First-principles data

Tl2BeBr4 (P21/m) | r²SCAN + spin-orbit coupling | spin splitting ΔE<sub>VB</sub> 0.00 meV | VB spin-splitting coefficient α 0.00 eV Å | CB spin splitting 0.00 meV | spin-splitting strength α in the conduction band 0.00 eV Å
Sr<sub>2</sub>MgCu<sub>4</sub>Ga<sub>3</sub> (P-4m2) | r²SCAN | DOS at the Fermi level 0.53 per eV per atom
Pt<sub>3</sub>Cu<sub>3</sub>Ga<sub>2</sub> (Pmmm) | r²SCAN | DOS at the Fermi level 0.23 per eV per atom
Na2PuSe3 (C2/m) | HSE06 | calculated band-gap energy 1.29 eV
Li<sub>2</sub>RhSi<sub>2</sub> (R-3m) | r²SCAN | L* value 73 | CIE 1976 a* coordinate -4 | b* value 5 | chroma in the CIE L*a*b* colour space 7
ScIrPdSn (F-43m) | r²SCAN | optical reflectivity R at 450 nm 39 % | optical reflectivity R at 550 nm 40 % | optical reflectivity R at 633 nm 38 % | optical reflectivity R at 650 nm 36 %
RaSnS3 (Pnma) | r²SCAN+rVV10 | ⟨q<sub>Bader</sub>⟩(Ra) 1.52 e | ⟨q<sub>Bader</sub>⟩(Sn) 1.68 e | ⟨q<sub>Bader</sub>⟩(S) -1.07 e
C<sub>12</sub>H<sub>14</sub>BiBr<sub>5</sub>N<sub>2</sub> (P2<sub>1</sub>) | r²SCAN+rVV10 | effective electron mass in the a direction 2.1 m₀ | electron effective mass along [010] 5.2 m₀ | effective electron mass along c* 14 m₀
VPd<sub>6</sub>Cd (P4/mmm) | r²SCAN | Drude plasma frequency 3.30 eV | RMS Fermi velocity 3.13 ×10⁵ m/s | λ × ρ<sub>0</sub> 16.0 ×10⁻¹⁶ Ω m² | smallest intraband plasma frequency 2.47 eV | ω<sub>p</sub>,max 3.65 eV | ρ × λ (best axis) 13.8 ×10⁻¹⁶ Ω m²
Ba6PdPtAu2 (R3) | r²SCAN | d<sub>NN</sub>(Ba–Pt) 3.16 Å | d<sub>NN</sub>(Ba–Pd) 3.22 Å | d<sub>NN</sub>(Ba–Au) 3.29 Å
Na<sub>2</sub>Tl<sub>2</sub>IrO<sub>6</sub> (C2/m) | r²SCAN | mean Ir spin moment together with the spin it induces in its surroundings 0.99 Bohr magnetons
Tl<sub>3</sub>As<sub>2</sub>F<sub>9</sub> (P-3m1) | HSE06 | calculated E<sub>g</sub> (direct) 4.36 eV | calculated SOC-corrected band gap 3.29 eV | calculated direct band gap with SOC 3.76 eV
Ta<sub>4</sub>V<sub>3</sub>Rh (P4/mmm) | r²SCAN | cell volume per atom 15.6 Å³/atom
La<sub>5</sub>PdSe<sub>4</sub> (I4/mmm) | r²SCAN+rVV10 | absorption cross section per unit volume of a small sphere in water from 400 to 700 nm 24 μm²/μm³ | absorption cross section per unit volume of a small sphere in water from 700 to 1350 nm 18 μm²/μm³
Sr2CrSbO6 (Fm-3m) | r²SCAN+U | Cr-projected spin moment magnitude from a calculation with spin-orbit coupling 2.41 Bohr magnetons
KLaPdO<sub>3</sub> (C2/m) | r²SCAN | K/μ 1.83 | longitudinal speed of sound 4.86 km s⁻¹ | v<sub>t</sub> 2.73 km s⁻¹ | mean sound speed 3.04 km s⁻¹ | Debye temp. 359 K | minimum lattice thermal conductivity 0.90 W/mK